Calculated properties

Q: What does DFT-r2SCAN give for SnGe [I-4m2] (+0.8% biaxial strain in the (001) plane)?
A: The DOS within ~0.2 eV of EF is 0.078 states/eV per atom, the strain energy is 0.852 meV atom⁻¹ and the mean in-plane normal stress in the tension-positive convention is 0.681 GPa.

Task: estimate the DFT-PBEsol result for NaScZn₄As₄ [P2/m, monoclinic].
Answer: D_calc 5.475 g/cm³, mean nearest-neighbour distance 2.537 Å, lattice constant a 6.664 Å, b-axis length 4.048 Å, length of lattice vector c 7.076 Å and conventional unit cell angle β 91.34 deg

Task: estimate the MACE-MPA-0 (machine-learned potential) result for Fe₃ScC [Pm3̄m, cubic] (fixed Fe₃AlC cell).
Answer: polycrystalline longitudinal elastic wave velocity vl 6.816 km s⁻¹, polycrystalline transverse sound velocity 3.246 km s⁻¹ and θD^el 496.3 K

Q: What does DFT-PBE give for In₂GaAlO₆ [R3, rhombohedral] ((0001) plane strained biaxially by +1.6%)?
A: The strain energy is 6.764 meV atom⁻¹ and the mean in-plane normal stress in the tension-positive convention is 6.192 GPa.

Task: estimate the DFT-PBE result for PtSi₂C₂Sn [Imm2, orthorhombic] (uniaxially strained by +2% along [100], zero transverse strain).
Answer: mean nearest-neighbour distance 2.026 Å, shortest bond length from Pt to its first coordination sphere 2.395 Å and maximum first-shell Pt–neighbour separation r_max 2.395 Å

Task: estimate the DFT (LDA) result for MgCdZn2O4 [P3m1] (+2% uniaxial strain along [11-20]).
Answer: average electron effective mass 0.15 m_e

Task: estimate the DFT-PBE result for Si₃C₅ [P4̄3m, cubic] ((001) plane strained biaxially by -2.25%).
Answer: mean atomic volume 9.0 Å³/atom

Task: estimate the DFT-PBE result for ScInGaAlO₆ [R3, rhombohedral] ((0001) plane strained biaxially by +3%).
Answer: lattice strain Δd/d0 of the (0001) planes -2.108 %